Computed values

Ba4SbBr5 (C2/m), (110) slab, thickness t = 9.5 Å / hybrid DFT (HSE06) / mean distance to the nearest neighbour 3.239 Å / distance between the film's outermost nuclei 8.374 Å / shortest distance between two atoms 3.191 Å
intermetallic NbPdCu4 (F-43m), molybdenum-on-niobium substitution, substituted fraction x = 1/4 / DFT (r2SCAN) / density of states within about 0.4 eV of the Fermi level 0.573 states/eV per atom